Simulation summary

derived from displacements and Berry phases for the dielectric response (r²SCAN+U) gives monoclinic FeTi₆TaO₁₆ in C2/m, no. 12 a lowest polar transverse optical phonon frequency ωTO of 55 cm^-1. derived from displacements and Berry phases for the dielectric response (r²SCAN+U) predicts that triclinic Na₂CuTiO₄ in P1̄, no. 2 has a lowest polar transverse optical phonon frequency ωTO of 142 cm^-1.